DFT results

With PET-OMAD-S (machine-learned potential), we obtain for SrLaAu2P2 [P-3m1] (-2.4% uniaxial strain along [11-20]) an energy relative to the unstrained structure of 4.986 meV per atom and a uniaxial stress (+ tensile, − compressive) of -3.086 GPa.